{"formula": "the hcp Ru(0001) / 3.5 H atoms per nm² / hcp Ru(0001) junction", "case": "listed from the bottom up, close-packed rows parallel", "xc": "r2SCAN meta-GGA", "remark": "an idealized interface", "average Bader charge per H atom in the interlayer [e]": -0.23, "smallest distance between an hydrogen atom and any ruthenium atom [angstrom]": 1.92}